Simulation summary

gaseous NbH, name: niobium monohydride; B2GP-PLYP-D3(BJ)//ωB97X-D3(BJ) (remark: not checked against measurements; spin-contaminated); vertical electron affinity 0.60 eV
reaction H<sub>2</sub>SO<sub>4</sub> + Ta(O)(OH)<sub>2</sub>(OTa(O)(OH)<sub>2</sub>) → Ta(O)(OH)<sub>2</sub>(OS(O)<sub>2</sub>(OH)) + Ta(O)(OH)<sub>3</sub> in aqueous solution, 1 molar in pure water, molecules treated as undissociated, explicit solvent omitted; ωB97M-V/C-PCM//B3LYP-D4 (remark: checked against only a few measurements); Gibbs energy of reaction at 25 °C 19.6 kJ/mol
COS adsorbed on the Ir(111)(2×2)-O surface with O in fcc hollows at 1/4 ML, 0.98 intact molecules per nm²; r2SCAN+rVV10 (remark: at best metastable, as a reacted form is lower in r2SCAN+rVV10); deformation energy of the surface 0.24 eV; deformation energy of the adsorbate 2.12 eV; interaction energy of the deformed adsorbate and surface -3.51 eV; nonlocal dispersion term of the adsorption energy -0.38 eV; zero-point energy change on adsorption 0.01 eV; highest harmonic wavenumber of the adsorbate 1763 cm-1
cyclo[CH(O)CHCHCHCH]* → C5H5* + O* on the Rh(111) surface; harmonic transition-state theory on RPBE//rev-vdW-DF2; log10 of the forward rate constant in s⁻¹ (200 °C) 6.1; log10 of the forward rate constant in s⁻¹ (300 °C) 7.4; log10 of the forward rate constant in s⁻¹ (400 °C) 8.2; log10 of the backward rate constant in s⁻¹ (300 °C, per site at unit coverages) -1.4
single gas-phase pair of neutral Cr and Sn atoms, pair energy minus the sum of the isolated-atom energies, lowest state found; scalar-relativistic MP2 (remark: not checked against measurements); interaction energy (1.4 Å apart) 30.85 eV; interaction energy (1.5 Å apart) 20.13 eV; interaction energy (1.6 Å apart) 13.07 eV; interaction energy (1.8 Å apart) 5.224 eV; interaction energy (2 Å apart) 1.710 eV; interaction energy (2.2 Å apart) -0.044 eV
gas-phase dissociative electron attachment e⁻ + SiEt2Cl → SiEtCl + C2H5⁻; ωB97M-V//ωB97X-D3(BJ) (remark: not checked against measurements); thermochemical threshold energy at 0 K 2.35 eV
α-quartz SiO<sub>2</sub>, interstitial silver atom (Ag<sub>i</sub>), most stable configuration of each charge state; hybrid DFT (HSE06) (remark: not checked against measurements); lowest principal value of the elastic dipole (positive if it expands the crystal) (charge +1, Fermi level at the valence band top) 2.0 eV; middle principal value of the elastic dipole (positive if it expands the crystal) (charge +1, Fermi level at the valence band top) 2.2 eV; highest principal value of the elastic dipole (positive if it expands the crystal) (charge +1, Fermi level at the valence band top) 7.4 eV
Cu monomer at a close-packed step on Al(100); transition-state theory on RPBE with r2SCAN+rVV10's prefactor (remark: the same calculation in r2SCAN+rVV10 missed its lab check on barriers; the prefactor is assumed, and may be tenfold off); rate per path of descending the step by exchange (25 °C) 180 s⁻¹; rate per path of descending the step by exchange (100 °C) 22000 s⁻¹; rate per path of descending the step by exchange (250 °C) 5.3e+06 s⁻¹; rate per path of descending the step by exchange (400 °C) 1.1e+08 s⁻¹
amorphous-phase In<sub>2</sub>O<sub>3</sub>, In atom (bonded to 5 O; 3.78 Å from the defect) at an O vacancy holding one H (charge +1; as H on metal; the missing O was bonded to 3 In; nearest metals In at 2.0 Å, In at 2.2 Å, In at 2.5 Å, In at 3.2 Å and In at 3.7 Å); DFT (r2SCAN) (remark: not checked against measurements; a learned potential made the glass; without the cell's charged background, about 0.2 eV higher per unit of positive charge; with the core hole its sign may differ); initial-state In 1s binding-energy shift (relative to its element's mean in the defect-free film) 0.04 eV; initial-state In 1s binding-energy shift (relative to the same atom without the defect) 0.03 eV
[Cr(H<sub>2</sub>O)<sub>6</sub>]³⁺(aq) + F⁻(aq) ⇌ [CrF(H<sub>2</sub>O)<sub>5</sub>]²⁺(aq) + H<sub>2</sub>O; PBE0-D3(BJ)/SMD//B3LYP-D4 with 12 explicit outer waters (remark: the same calculation in ωB97M-V/SMD missed its lab check; the method's mean absolute error on like measurements is 2.2 log units); log10 of the binding constant at 25 °C 4.2
single gas-phase pair of neutral O and Cd atoms, pair energy minus the sum of the isolated-atom energies, lowest state found; scalar-relativistic LDA (remark: not checked against measurements); interaction energy (0.5 Å apart) 774.0 eV; interaction energy (0.6 Å apart) 423.4 eV; interaction energy (0.7 Å apart) 241.3 eV; interaction energy (0.8 Å apart) 142.9 eV; interaction energy (0.9 Å apart) 86.37 eV; interaction energy (1 Å apart) 52.24 eV
the reaction Ru(Me-amd)* + H* → Ru* + HMe-amd* on Ru(10-15), HMe-amd: N,N'-dimethylacetamidine, Me-amd: N,N'-dimethylacetamidinate; rev-vdW-DF2 (remark: the saddle is only one stage's, and another may be higher; DFT didn't follow the whole path); Ru-N distance in the transition state (breaking bond) 2.13 Å; N-H distance in the transition state (forming bond) 1.68 Å; magnitude of the transition state's imaginary frequency (rigid slab) 782 cm-1; net Bader charge on the adsorbate in the transition state -0.49 e; zero-point correction to the forward barrier -0.09 eV
Mo_6 cluster on monolayer WSe<sub>2</sub>, lowest-energy structure found, unreacted with the surface; HSE06+D3(BJ)//r2SCAN+rVV10 (remark: the same calculation in r2SCAN+rVV10 missed its lab check; rests on an intact structure that is metastable against reacting with the surface); energy to split into adsorbed clusters of 4 and 2 atoms 3.89 eV
gaseous bis(hexafluoroacetylacetonato)palladium (Pd(hfac)2), C atom (bonded to O and 2 C; one of 4 alike), isolated, in vacuum; r2SCAN on r2SCAN+rVV10 geometries; Bader charge of C (ground state) 0.75 e; Bader charge of C (with the core hole, counting its charge) -0.29 e
bare Cu(111), one impact of a neutral 25 eV F atom, incident along the normal, aimed at a point 0.1 Å from the highest Cu atom, on a line that passes 0.10 Å from Cu at the top and 1.36 Å from Cu 2.1 Å below the top, slab at 0 K, depths below the host's highest atom, negative above it; r2SCAN molecular dynamics (remark: the pseudopotentials make the closest collision's repulsion too low; one trajectory, not a mean); gain in potential energy (at 0.5 fs) -1.91 eV; gain in potential energy (at 4.3 fs) -3.15 eV; gain in potential energy (at 8 fs) -2.46 eV; gain in potential energy (at 12.5 fs) 18.70 eV; gain in potential energy (at 15 fs) 2.90 eV; gain in potential energy (at 21.7 fs) -0.82 eV
reaction TiCpCl3* + SiI3* → TiCpCl2* + SiClI3* on Si-terminated TiSi(210) (axes b < c < a); r2SCAN+rVV10//rev-vdW-DF2 (remark: the same calculation in rev-vdW-DF2 missed its lab check; an adsorbate has partly split; a lower path, on which other bonds change too, may exist; a much lower path may exist; further bonds break past the saddle); activation barrier from the separately adsorbed reactants 1.10 eV
amorphous Ga<sub>2</sub>O<sub>3</sub> with one O atom replaced by F, O site originally coordinated by three Ga at 1.82, 1.84 and 1.89 Å, Fermi level at the CBM, relative to ½F<sub>2</sub> and ½O<sub>2</sub>; HSE06 (relaxed in HSE06) (remark: a learned potential made the glass; not checked against measurements; one site in one model); formation energy (charge +1) 0.72 eV
amorphous Al2O3 with 7.2 OH per nm², reaction O-H* + MoCl5 → O-MoCl4* + HCl at a full inhibitor layer of 1,2,4-triazole (bound by triazole + OH* → C2H2N3* + H2O; 2.7 per nm²), less one molecule per cell,, 1.11 nm² cell; rev-vdW-DF2//r2SCAN+rVV10 (remark: not checked against measurements; one patch of a glass that a learned potential made; the slab has a lower form); transition-state energy (relative to the separated reactants) -1.04 eV; activation barrier (from the adsorbed state) 0.54 eV; shift of the transition-state energy by the inhibitor (inhibited less uninhibited surface, each at its best site) -0.02 eV; reaction energy (from the separated reactants to the adsorbed products) -1.92 eV; reaction energy (from the separated reactants to the separated products) -1.45 eV
clean TiN(100), reaction nPrCOOH → C4H7O2* + H* (by O-H scission, with the H going to the surface's N; nPrCOOH = butanoic acid), 1.16 nm² surface unit cell, gas-phase pressure of 10 Pa; transition-state theory on optB88-vdW//r2SCAN+rVV10 (remark: r2SCAN+rVV10 missed its lab check on sticking probabilities; the product can fall back, so it assumes a further step that takes 1 s; the saddle may be that of another motion); log10 of the net rate per site in s⁻¹, ignoring competing reactions (150 °C) 4.4; log10 of the net rate per site in s⁻¹, ignoring competing reactions (250 °C) 2.8; log10 of the net rate per site in s⁻¹, ignoring competing reactions (350 °C) 0.2; log10 of the net rate per site in s⁻¹, ignoring competing reactions (450 °C) -1.8
Ca+Ti co-substituted AlN in the zinc blende structure (cation site fractions: Ca 16.7%, Ti 16.7%), unstressed, disorder represented by a single Al<sub>32</sub>Ca<sub>8</sub>Ti<sub>8</sub>N<sub>48</sub> quasirandom cell; HSE06 on r2SCAN+rVV10 geometries (remark: this method missed its lab check); calculated band gap (counting any defect levels) 2.58 eV
Pd<sub>5</sub>Al<sub>3</sub> (Pbam, #55), DFT-r2SCAN optimised structure, c<sub>0</sub> < a<sub>0</sub> < b<sub>0</sub>; LAK; ballistic conductance per area (across the (111) plane) 0.441 ×10¹⁵ S/m²
adsorbed MoCl<sub>4</sub> on β-phase Mo<sub>2</sub>N(001) with a mixed Mo–N termination; r2SCAN+rVV10//rev-vdW-DF2 (remark: the same calculation in rev-vdW-DF2 missed its lab check on binding energies; may include the slab's own magnetism); harmonic free energy of adsorption at 10 Pa (200 °C) -4.95 eV; harmonic free energy of adsorption at 10 Pa (300 °C) -4.66 eV; harmonic free energy of adsorption at 10 Pa (400 °C) -4.36 eV
an isolated pair of neutral Ti and Mn atoms, lowest electronic state found, relative to the separate atoms; scalar-relativistic ωB97M-V (remark: not checked against measurements); interaction energy (1.1 Å apart) 28.70 eV; interaction energy (1.2 Å apart) 15.46 eV; interaction energy (1.3 Å apart) 8.027 eV; interaction energy (1.4 Å apart) 4.290 eV; interaction energy (1.5 Å apart) 2.561 eV; interaction energy (1.6 Å apart) 1.590 eV
the aqueous equilibrium [Ba(H2O)9]²⁺ + C2H4O7P2⁴⁻ ⇌ [Ba(C2H4O7P2)(H2O)6]²⁻ + 3 H2O, ligand, in any protonation state: 1-hydroxyethane-1,1-diphosphonate; r2SCAN-D4/SMD//B3LYP-D4 with no outer waters (remark: the same calculation in ωB97M-V/SMD missed its lab check; the method's mean absolute error on like measurements is 8.8 log units); log10 of the binding constant at 25 °C 18.1
amorphous In-Ga-Zn-O (In:Ga:Zn = 1:3:6), O atom (bonded to 2 Ga and 2 Zn at 1.87 to 2.13 Å), undefected host, quenched structure no. 1; LAK on r2SCAN geometries (remark: such values missed their lab check; a learned potential made the glass); quadrupole coupling C_Q of ¹⁷O 3.99 MHz
single gas-phase pair of neutral H and Pt atoms, lowest electronic state identified; scalar-relativistic r2SCAN; highest occupied orbital energy (0.7 Å apart) -6.44 eV; highest occupied orbital energy (0.8 Å apart) -6.37 eV; highest occupied orbital energy (0.9 Å apart) -6.30 eV; highest occupied orbital energy (1 Å apart) -6.23 eV; highest occupied orbital energy (1.1 Å apart) -6.16 eV; highest occupied orbital energy (1.2 Å apart) -6.11 eV
gaseous cyclo[C(CH3)(SiI3)CHCHCHCH], 10 Pa diluted in 100 Pa N<sub>2</sub>; unimolecular rate theory on PBE0-D3(BJ) (remark: the same calculation in ωB97M-V missed its lab check on main-group rates; faster routes may be missing); log10 of an upper bound on the total one-step unimolecular decomposition rate in s⁻¹ (100 °C) -14.0; log10 of an upper bound on the total one-step unimolecular decomposition rate in s⁻¹ (200 °C) -6.6; log10 of an upper bound on the total one-step unimolecular decomposition rate in s⁻¹ (300 °C) -1.9; log10 of an upper bound on the total one-step unimolecular decomposition rate in s⁻¹ (400 °C) 1.5; temperature at which an upper bound on the total one-step unimolecular decomposition rate reaches 0.01 s⁻¹ 295 °C
zinc blende AlP, boron at the phosphorus position (BP), N<sub>defect</sub> = 1e20 cm^-3, charge state -2, free-carrier scattering omitted; PBEsol (partly with r2SCAN force constants) + T-matrix and Boltzmann transport (remark: the same calculation in r2SCAN missed its lab check on dopants that give free carriers; the defect's scattering is probably a little low); lattice thermal conductivity at 300 K (free paths limited by boundaries to 20 nm) 10.5 W/(m K); lattice thermal conductivity at 300 K (free paths limited by boundaries to 100 nm) 23.3 W/(m K); lattice thermal conductivity at 300 K (free paths limited by boundaries to 1000 nm) 45.2 W/(m K)
monoclinic HfO2 (P21/c), N on O's site next to N on O's site, charge +2, spin 1, on the O site with 3 Hf at a mean 2.08 Å and the O site with 3 Hf at a mean 2.08 Å, about C1 symmetry, nucleus: Hf with 6 O at 2.03 to 2.27 Å and 1 N at 2.33 Å, 3.11 Å from the atom with the most spin, mean of 2 alike; r2SCAN on HSE06 geometries; net spin on the atom (in its Voronoi cell) 0.039 electrons
single gas-phase pair of neutral Ne and Xe atoms, lowest electronic state identified; scalar-relativistic r2SCAN; highest occupied orbital energy (1.1 Å apart) -4.10 eV; highest occupied orbital energy (1.2 Å apart) -4.10 eV; highest occupied orbital energy (1.3 Å apart) -4.12 eV; highest occupied orbital energy (1.4 Å apart) -4.21 eV; highest occupied orbital energy (1.5 Å apart) -4.42 eV; highest occupied orbital energy (1.6 Å apart) -4.77 eV
TiSi<sub>2</sub> (Fddd, #70), C54, lattice parameters b < a < c, under purely uniaxial tensile stress in the [110] direction; DFT (r2SCAN); transverse strain (along [001], at 1% tensile strain) -0.1 %; transverse strain (along [001], at 2.5% tensile strain) -0.1 %; transverse strain (along [001], at 5% tensile strain) -0.3 %; transverse strain (along [001], at 7.5% tensile strain) -0.5 %; transverse strain (along [001], at 10% tensile strain) -0.8 %; transverse strain (along [001], at 12.5% tensile strain) -1.1 %
TaBr<sub>5</sub>* + SiCl<sub>3</sub>* → TaBr<sub>4</sub>* + SiBrCl<sub>3</sub>* step on the (10-12) surface of TaSi<sub>2</sub> with Si termination; rev-vdW-DF2 (remark: this method puts whole depositions too far uphill); reaction energy (each species adsorbed separately) 0.38 eV